SiTi (Pnma), Be_i diffusion, b < c < a; optB86b-vdW on r2SCAN geometries (remark: not checked against measurements); energy barrier for migration parallel to [010] 2.10 eV; migration energy for three-dimensional diffusion 2.52 eV; formation energy of the highest transition state for Be migration, referenced to bulk Be 4.01 eV
CZr (Fm-3m), Fe_i diffusion; RPBE on r2SCAN geometries (remark: not checked against measurements); migration energy for three-dimensional diffusion 0.90 eV; formation energy of the highest transition state for Fe migration, referenced to bulk Fe 6.18 eV
B2Nb (P6/mmm), Fe_i diffusion; optB86b-vdW on r2SCAN geometries (remark: not checked against measurements); migration barrier within the (001) plane 1.91 eV; migration energy for three-dimensional diffusion 2.49 eV; formation energy of the highest transition state for Fe migration, referenced to bulk Fe 6.72 eV; true interstitial energy above the ground-state configuration on a host lattice site 1.79 eV; migration barrier for purely interstitial diffusion, without occupying a host lattice site 0.12 eV
Si atom adsorbed on Si/W-terminated WSi2(110) (C11b phase), without surface reconstruction; RPBE (remark: the same calculation in r2SCAN missed its lab check on pure metals' adatoms; this ideal face wouldn't be stable in equilibrium); Em∥, migration barrier in the [-110] direction 0.58 eV; migration energy barrier transverse to [-110] 0.58 eV
NV (P-6m2), Be diffusing by the vacancy mechanism, substitutional on the N site, paired with V_N; PBEsol on r2SCAN geometries (remark: not checked against measurements; a structure wasn't relaxed in its final electronic state; activation energies built on it missed their lab check); migration barrier within the (001) plane 3.08 eV; upper-bound activation energy for migration in three dimensions 4.07 eV; peak energy of the highest impurity–vacancy exchange step, measured from the most strongly bound impurity–vacancy pair 2.08 eV
V2N (P-31m), Li migration by the interstitial mechanism; PBEsol on r2SCAN geometries (remark: not checked against measurements); migration energy for three-dimensional diffusion 1.14 eV; formation energy of the highest transition state for Li migration, referenced to bulk Li 4.90 eV
theta-Al2O3, Fe_i diffusion, path: the lowest for long-range travel along one line, charge +1; HSE06 (remark: not checked against measurements); activation energy for migration 0.24 eV; migration volume (positive if pressure raises the barrier) 0.1 Å³
IrSi (Pnma), Mo migration by the vacancy mechanism, on Ir's site, paired with a vacancy of Ir, axes b < a < c; RPBE on r2SCAN geometries (remark: not checked against measurements; an upper bound; activation energies built on it missed their lab check); energy barrier for migration parallel to [010] 2.57 eV; upper estimate of the hopping barrier for two-dimensional migration within the (100) plane 2.83 eV; upper-bound activation energy for migration in three dimensions 3.02 eV; peak energy of the highest impurity–vacancy exchange step, measured from the most strongly bound impurity–vacancy pair 2.57 eV
diffusion of the pair of substitutional S and a vacancy on Si sites along the (112)[1-10] symmetric tilt grain boundary in C11b MoSi2; RPBE (remark: not checked against measurements); barrier height for diffusive migration along [1-10] 2.09 eV; barrier height for diffusive migration along [11-1] 2.91 eV; migration barrier along the easiest direction, referenced to bulk 1.04 eV; migration barrier in the easiest direction minus the bulk's, plus the segregation energy -1.02 eV
HfSiO4 (I41/amd), Cl migration by the vacancy mechanism, path: the lowest for long-range travel, on O's site, paired with a vacancy of O, charge +1; HSE06 (remark: not checked against measurements); activation energy for migration 4.35 eV; migration volume (positive if pressure raises the barrier) 0.2 Å³; ∂Em/∂ε_biax in the (001) plane, tensile strain positive -54 meV/%; lowest (signed) strain coefficient of the migration energy among orientations, under uniaxial tension along [100] -149 meV/%; highest change in migration barrier per unit tensile strain over all orientations, uniaxial stress along [100] 97 meV/%
migration of the complex of substitutional Cr and a vacancy on Al sites along the Σ3 (111) symmetric tilt grain boundary about [1-10] in CsCl-structured IrAl; RPBE (remark: not checked against measurements); barrier height for diffusive migration along [1-10] 1.21 eV; barrier height for diffusive migration along [11-2] 1.21 eV; migration barrier along the easiest direction, referenced to bulk -2.02 eV; migration barrier in the easiest direction minus the bulk's, plus the segregation energy -0.67 eV
diffusion of the pair of substitutional Ni and a vacancy on Cu sites in bulk θ-CuAl2; PBEsol (remark: not checked against measurements; a path might leave an antisite behind); diffusion barrier 1.51 eV
diffusion of the interstitial O along the coincidence interface of RuAl(110) with N-terminated TiN(111), matched at 13:21 surface cells, rotated by 11.3°, TiN strained by 1.7% and -1.2%; r2SCAN (remark: this method missed its lab check; an idealized interface; metastable, as the host can rebuild around the defect); barrier height for diffusive migration along [001] 1.75 eV; barrier height for diffusive migration along [1-10] 1.75 eV; migration barrier along the easiest direction, referenced to bulk 0.16 eV; migration barrier in the easiest direction minus the bulk's, plus the segregation energy -0.45 eV
AsGa, Mo_i diffusion, path: the lowest for long-range travel, charge +2; r2SCAN (remark: a change of spin could lower the barrier); activation energy for migration 1.44 eV
3C-CSi, S_i diffusion, path: the lowest for long-range travel, charge +2; PBEsol (remark: not checked against measurements); activation energy for migration 2.03 eV; migration volume (positive if pressure raises the barrier) -2.8 Å³; dE_m/dε for in-plane biaxial strain, (001) plane (ε > 0 in tension, min. over orientations) -63 meV/%; biaxial strain sensitivity of the activation energy for migration, (001) plane, tension positive, signed maximum over orientations 146 meV/%; lowest (signed) strain coefficient of the migration energy among orientations, under uniaxial tension along [110] -95 meV/%; highest change in migration barrier per unit tensile strain over all orientations, uniaxial stress along [110] 94 meV/%
cubic O3Y2, Sc–vacancy pair moving on the Y sublattice, path: the lowest for long-range travel, charge -3; HSE06 (remark: not checked against measurements); activation energy for migration 2.67 eV
diffusion of the Al self-interstitial in bulk NiAl; r2SCAN (remark: this method missed its lab check; the defect's lowest form includes an antisite, and might come apart); diffusion barrier 0.37 eV
Si2Zr (Cmcm), Zn_i diffusion, with b the longest axis and c the shortest; PBEsol on r2SCAN geometries (remark: not checked against measurements); migration barrier within the (010) plane 1.54 eV; upper-bound activation energy for migration in three dimensions 4.30 eV; formation energy of the highest transition state for Zn migration, referenced to bulk Zn 3.63 eV
GaP, Ge_i diffusion, path: the lowest for long-range travel, charge +2; PBEsol (remark: not checked against measurements); activation energy for migration 1.32 eV
diffusion of the interstitial C along the coincidence interface of Si-terminated NiSi2(111) with Ta-terminated WC-type TaN(0001), 7:12 surface unit cells, twist angle 10.9°, in-plane strain in TaN of -1% and -1%; r2SCAN (remark: this method missed its lab check; an idealized interface); barrier height for diffusive migration along [-101] 1.44 eV; barrier height for diffusive migration along [1-21] 1.44 eV; migration barrier along the easiest direction, referenced to bulk 0.87 eV; migration barrier in the easiest direction minus the bulk's, plus the segregation energy -1.85 eV
Ta2N (P-31m), Ge migration by the interstitial mechanism; PBEsol on r2SCAN geometries (remark: not checked against measurements; a lower, disordered structure isn't counted); migration barrier within the (001) plane 1.75 eV; migration energy for three-dimensional diffusion 2.46 eV; formation energy of the highest transition state for Ge migration, referenced to bulk Ge 6.95 eV; true interstitial energy above the ground-state configuration on a host lattice site 0.42 eV; migration barrier for purely interstitial diffusion, without occupying a host lattice site 1.33 eV
Ir (Fm-3m), Cd diffusing by the vacancy mechanism, substitutional on the Ir site, paired with V_Ir; RPBE on r2SCAN geometries (remark: not checked against measurements); migration energy for three-dimensional diffusion 2.39 eV; peak energy of the highest impurity–vacancy exchange step, measured from the most strongly bound impurity–vacancy pair 0.76 eV; solute–vacancy binding energy (positive = attractive) 0.26 eV
AlCTa2 (P63/mmc), Pd diffusing by the vacancy mechanism, substitutional on the Al site, paired with V_Al; RPBE on r2SCAN geometries (remark: not checked against measurements; activation energies built on it missed their lab check); migration barrier within the (001) plane 0.66 eV; peak energy of the highest impurity–vacancy exchange step, measured from the most strongly bound impurity–vacancy pair 0.66 eV
MoN (Pnma), Mg_i diffusion, b < c < a; PBEsol on r2SCAN geometries (remark: not checked against measurements; the perfect host can distort, which makes this less sure); energy barrier for migration parallel to [010] 2.42 eV; migration energy for three-dimensional diffusion 2.97 eV; formation energy of the highest transition state for Mg migration, referenced to bulk Mg 9.70 eV